| Crystal | Symmetry | Case | Method | Remark | Result |
|---|---|---|---|---|---|
| CsYbS2 | R-3m | (10-14) surface, ending in S over CsYb | r²SCAN+rVV10 | - | local magnetic moment of the topmost Yb atoms 0.73 μB |
| Hg2CdZnS4 | I-42m | neutral Cd vacancy, Cd-rich | DFT-r2SCAN | - | change in total magnetization 0.0 μB |
| CuAu-I ordered In0.5Ga0.5As | P-4m2, tetragonal | Zn–Te complex (Zn_Ga–Te_As), alloy in an ordered configuration | DFT-HSE06 | shallow levels aren't counted | only thermodynamically stable charge state 0 e |
| ScNi2Si2 | I4/mmm, tetragonal | (101) surface, Ni-terminated, with Si beneath | DFT-r2SCAN | - | vacuum work function 4.92 eV |
| wurtzite aluminium nitride | P63mc, hexagonal | vacancy–Ga complex (V_N–Ga_Al) | DFT-HSE06 | - | E(2+/3+) - E_VBM 0.83 eV; E_CBM - E(2+/3+) 4.77 eV; E(+/2+) - E_VBM 0.84 eV; E_CBM - E(+/2+) 4.76 eV; E(0/+) - E_VBM 4.06 eV; E_CBM - E(0/+) 1.53 eV |
| Na2ZnB6O11 | C2/c, monoclinic | (100) surface, terminated by half a plane of ZnO, with O beneath | DFT-r2SCAN | - | occupied surface-state energy relative to the VBM 0.50 eV; energy of the lowest unoccupied surface state below the CBM 0.20 eV; azimuthally averaged tensile surface stress 0.7 N/m |
| Y4PtS2 | Cmcm, orthorhombic | (001) surface, Y-terminated, with YPt beneath | DFT-r2SCAN | - | vacuum work function 2.90 eV |
| InGaO3 | R-3, rhombohedral | antisite Ga on the In sublattice (Ga_In), at the chemical potential limit most favorable to the defect | r²SCAN with HSE06 band edges | - | defect formation energy at mid-gap 0.18 eV |